Computed values

GaS, 2D form, +1% in-plane uniaxial strain perpendicular to the shortest lattice vector, other dimensions fixed; DFT-PBE; energy relative to the unstrained cell 0.615 meV/atom; uniaxial stress, positive in tension 0.817 N/m
ordered In0.5Al0.5Sb (P-4m2), +1.5% biaxial strain in (001), no Poisson relaxation; PET-OMat-S (machine-learned potential); energy relative to the unstrained cell 4.310 meV/atom; mean in-plane stress, positive in tension 1.334 GPa
ordered GaTe0.25Se0.25S0.5 (Fmm2), uniaxial [001] strain of -1.5%; DFT-PBEsol; energy relative to the unstrained cell 0.588 meV/atom; uniaxial stress, positive in tension -0.471 GPa
NbHfCN (R3m), uniaxial [1-100] strain of -1.5%; CHGNet 0.3.0 (machine-learned potential); energy relative to the unstrained cell 1.330 meV/atom; uniaxial stress, positive in tension -2.577 GPa
Ti2S3O (Amm2), uniaxial [010] strain of +1.6%; PET-OMat-S (machine-learned potential); energy relative to the unstrained cell 2.551 meV/atom; uniaxial stress, positive in tension 2.909 GPa
Na3AlCSe (Ima2), +1% biaxial strain in the (001) plane; MACE-MPA-0 (machine-learned potential); energy relative to the unstrained cell 0.666 meV/atom; mean in-plane stress, positive in tension 0.496 GPa
In6Te3Se2S (Cm), shear strain of +1.12% between the [010] and [001] directions; MACE-MPA-0+D3(BJ) (machine-learned potential); energy relative to the unstrained cell 0.085 meV/atom; shear stress 0.076 GPa
ordered In0.6Ga0.4As (I-4m2), -1.5% equibiaxial strain in (100); LAK; energy relative to the unstrained cell 4.860 meV/atom; mean in-plane stress, positive in tension -1.815 GPa
CdPbI4 (P3m1), +2.4% equibiaxial strain in (0001); PET-OMAD-S+D3(BJ) (machine-learned potential); energy relative to the unstrained cell 4.198 meV/atom; mean in-plane stress, positive in tension 0.779 GPa
Ga3In3P5As (P3m1), shear strain of +4.5% between the [1-100] and [0001] directions; PET-MAD-S 1.6 (machine-learned potential); energy relative to the unstrained cell 4.565 meV/atom; shear stress 1.379 GPa
NiCoVSi6 (I4mm), +2% equibiaxial strain in (001); MACE-MPA-0 (machine-learned potential); energy relative to the unstrained cell 4.920 meV/atom; mean in-plane stress, positive in tension 2.954 GPa
CuAu-ordered In0.5Ga0.5P, uniaxial [110] strain of +1.5%; GFN1-xTB (tight binding); energy relative to the unstrained cell 1.025 meV/atom; uniaxial stress, positive in tension 0.941 GPa
ordered Mg0.5Zn0.5O (P3m1), +1.6% biaxial strain in (0001), no Poisson relaxation; MACE-MPA-0 (machine-learned potential); energy relative to the unstrained cell 5.754 meV/atom; mean in-plane stress, positive in tension 4.422 GPa
Ni2FeMn (I-4m2), uniaxial [100] strain of +1.5%; MEAM (force field) (remark: not the ground state); energy relative to the unstrained cell 0.843 meV/atom; uniaxial stress, positive in tension 1.564 GPa
Ga2FeMoGe2 (P-4m2), uniaxial [100] strain of +0.8%; PET-OMat-S (machine-learned potential); energy relative to the unstrained cell 0.200 meV/atom; uniaxial stress, positive in tension 0.444 GPa
zinc-blende SiC, +1% equibiaxial strain in (111); GFN1-xTB (tight binding); energy relative to the unstrained cell 3.406 meV/atom; mean in-plane stress, positive in tension 4.763 GPa
Sn2LaKO6 (I-42m), -2.25% equibiaxial strain in (001); DFT-PBEsol; energy relative to the unstrained cell 12.49 meV/atom; mean in-plane stress, positive in tension -6.658 GPa
NbTa2N3 (P-6), -2.25% equibiaxial strain in (10-10); SevenNet-l3i5 (machine-learned potential); energy relative to the unstrained cell 15.97 meV/atom; mean in-plane stress, positive in tension -9.619 GPa
Al6NiCoRu (P-3m1), +2% biaxial strain in (0001), no Poisson relaxation; DFT-PBEsol (remark: doubtful); energy relative to the unstrained cell 10.04 meV/atom
LaYAl2O6 (R32), +1.5% biaxial strain in the (10-10) plane, other dimensions held; DFT-PBE (remark: doubtful: the cells may differ in a second way, such as a distortion that only some of them made, so their differences needn't come from the stated change); energy relative to the unstrained cell 4.892 meV/atom; mean in-plane stress, positive in tension 5.716 GPa
AlBiO3 (R-3), +1.2% biaxial strain in the (0001) plane; PBEsol+D3 (remark: doubtful: it relaxed to a cell whose proportions differ from the given one's by over 8%); energy relative to the unstrained cell 1.776 meV/atom; mean in-plane stress, positive in tension 1.784 GPa
CrN (I4/mmm), +1.2% equibiaxial strain in (100); MACE-MPA-0 (machine-learned potential); energy relative to the unstrained cell 1.209 meV/atom; mean in-plane stress, positive in tension 1.854 GPa
ordered Sn0.5Si4.5C (Cm), uniaxial [010] strain of -3%; DFT-PBEsol (remark: doubtful); energy relative to the unstrained cell 6.951 meV/atom
ordered In0.25Al0.75P (P3m1), +3% biaxial strain in (11-20), no Poisson relaxation; CHGNet 0.3.0 (machine-learned potential); energy relative to the unstrained cell 16.16 meV/atom; mean in-plane stress, positive in tension 3.732 GPa
NiFe (R-3m), -2% uniaxial strain along [11-20]; MACE-MPA-0 (machine-learned potential); energy relative to the unstrained cell 2.670 meV/atom; uniaxial stress, positive in tension -3.892 GPa
TiSi2C3 (P3m1), uniaxial [0001] strain of +1%; PET-OMat-S (machine-learned potential); energy relative to the unstrained cell 1.197 meV/atom; uniaxial stress, positive in tension 3.485 GPa
orthorhombic SnF2, uniaxial [100] strain of +2%; rev-vdW-DF2; energy relative to the unstrained cell -0.117 meV/atom; uniaxial stress, positive in tension 0.186 GPa
Sn2CuAg5 (Pm), uniaxial ε_[010] = +2%, ε⊥ = 0; PET-OMat-S (machine-learned potential); energy relative to the unstrained cell 2.244 meV/atom; uniaxial stress, positive in tension 1.872 GPa
SnTiS4 (Imma), uniaxial [100] strain of +1%; PET-OMAD-S (machine-learned potential); energy relative to the unstrained cell 0.531 meV/atom; uniaxial stress, positive in tension 0.806 GPa
cubic CdS (F-43m), uniaxial [001] strain of +1%; Stillinger-Weber (force field); energy relative to the unstrained cell 0.684 meV/atom; uniaxial stress, positive in tension 0.884 GPa
Sn3HfS8 (C2/m), +0.5% equibiaxial strain in (100); MACE-MPA-0+D3(BJ) (machine-learned potential); energy relative to the unstrained cell 0.588 meV/atom; mean in-plane stress, positive in tension 0.845 GPa
ordered Sn0.5Si0.5O2 (Cmmm), +1% equibiaxial strain in (001); CHGNet 0.3.0 (machine-learned potential); energy relative to the unstrained cell 2.203 meV/atom; mean in-plane stress, positive in tension 3.396 GPa